{"compound": "ZnIn2TiO6", "space_group": "R3", "system": "Se substituting for O (3-fold site), 1 in 24", "method": "HSE06", "computed largest energy gap near the Fermi level [eV]": 3.010, "computed HOMO-LUMO energy gap ΔEHL [eV]": 3.010}
{"compound": "CsRbNp₂Cu₂S₆", "space_group": "Amm2, #38", "method": "HISS", "magnetic moment [μB per atom]": 0.50}